B3LYP-D4/C-PCM predicts that the first transition state in the aqueous cleavage of the Ge-O bond of Ge(OH)3-OGe(OH)3 (a cluster model of GeO2) by acid hydrolysis with H3O⁺ (4 further explicit waters, etchant at 1 mol/L, associative path; at this point: Ge-O forms) has a germanium–oxygen separation along the bond to the leaving group of 1.780 Å, an imaginary frequency (absolute value) of 75 cm^-1, an internuclear distance of the nascent Ge–O bond of 2.498 Å and an angle between the incoming and leaving groups at the reaction center of 80 °.
B3LYP-D4/C-PCM gives the first activated complex formed as H3PO4 splits the germanium–oxygen bond of Ge(OH)3-OGe(OH)3 (a cluster mimicking GeO2) in aqueous solution (6 further explicit waters, etchant at 1 mol/L, associative path; at this point: Ge-O forms) a germanium–oxygen separation along the bond to the leaving group of 1.777 Å, an imaginary frequency (absolute value) of 103 cm^-1, an internuclear distance of the nascent Ge–O bond of 2.430 Å and an angle between the incoming and leaving groups at the reaction center of 82 °.
B3LYP-D4/C-PCM gives transition state 3 of the Ge(OH)3-OGe(OH)3 + HF2⁻ reaction in water (Ge–O scission pathway, cluster model of GeO2) (1 further explicit water, etchant at 1 mol/L, associative path; at this point: Ge-O breaks) a germanium–oxygen separation along the bond to the leaving group of 2.722 Å and an imaginary frequency (absolute value) of 69 cm^-1.
B3LYP-D4/C-PCM gives the first transition state in the aqueous cleavage of the Ge-O bond of Ge(GeH3)(OH)2-OGeH3 (a cluster model of germanium's native oxide) by acid hydrolysis with H3O⁺ (3 further explicit waters, etchant at 1 mol/L, associative path; at this point: Ge-O forms and H transfer) a germanium–oxygen separation along the bond to the leaving group of 1.846 Å, an imaginary frequency (absolute value) of 470 cm^-1, an internuclear distance of the nascent Ge–O bond of 2.774 Å and an angle between the incoming and leaving groups at the reaction center of 164 °.